formula & space group & case & method & remark & result \\
\hline
α-quartz silica & P3$_2$21, No. 154 & complex formed by nitrogen on the oxygen site and magnesium on the silicon site, in its lowest form at each charge & DD-r2SCAN & the supercell may bias an open shell's anisotropy; not checked against measurements & lowest principal value of the elastic dipole tensor for q = +2, E$_F$ = E$_{VBM}$ (positive = expansive) -4.7 eV; intermediate principal value of the elastic dipole tensor (positive = expansive) for charge state +2, Fermi level at the VBM 0.2 eV; highest elastic dipole principal value for the defect with charge +2, Fermi level at the top of the valence band (expansion positive) 7.6 eV \\
lone Cr adatom at a step of W(110) whose edge runs along a close-packed row & - & - & transition-state theory on PBEsol with r2SCAN+rVV10's prefactor & the same calculation in r2SCAN+rVV10 missed its lab check on barriers; functionals disagree on its spin & Γ$_{edge}$ per path for hops along the step foot at 25 °C 5000 s⁻¹; Γ$_{edge}$ per path for hops along the step foot at 100 °C 290000 s⁻¹; Γ$_{edge}$ per path for hops along the step foot at 250 °C 3e+07 s⁻¹; Γ$_{edge}$ per path for hops along the step foot at 400 °C 3.8e+08 s⁻¹ \\
amorphous Ga-Zn-O with Ga:Zn = 1:1 & - & O atom (bonded to 2 Ga and 1 Zn; 2.75 Å from the defect) at an O vacancy holding two H (charge 0; as two H on metals; the missing O was bonded to 2 Ga and 1 Zn; nearest metals Ga at 1.8 Å, Ga at 2.1 Å, Zn at 2.1 Å, Ga at 3.5 Å and Zn at 3.7 Å) & r²SCAN & not checked against measurements; a learned potential made the glass; with the core hole its sign may differ & initial-state O 1s binding energy relative to the average for oxygen in the defect-free film 0.06 eV; defect-induced initial-state shift in the O 1s binding energy of the same atom 0.10 eV \\
aluminum-doped CdTe (F-43m) with a dopant concentration of 9.0×10²⁰ atoms/cm³ (6.25% of the cadmium replaced) & - & periodic array of neutral dopants, at the undoped r2SCAN+rVV10 lattice, no spin-orbit coupling & HSE06 on r2SCAN geometries & this method missed its lab check; the sampled k-points may miss some valleys & shift of the absorption edge to higher energy in the dopant-free host with the same number of extra electrons in jellium 1.288 eV; electron optical effective mass (undoped host, same electron concentration, jellium background) 0.354 m0; bare plasma energy of the jellium-doped host at the same electron density 1.88 eV \\